DFT results

Compound & Space group & Case & Method & Remark & Binding energy E$_b$ in the most energetically favorable arrangement identified (positive values indicate attraction) [eV] \\
\hline
cubic copper (Cu) & Fm$\bar{3}$m & F_Cu-H_i pair, periodic simulation cell of 108 sites & r²SCAN & not checked against measurements & 0.298 \\